crystal & symmetry & method & remark & DOS within ~0.2 eV of E$_F$ [states/eV per atom] \\
\hline
ZrTe2 & P63/mmc & PBE+D2 & doubtful & 0.312 \\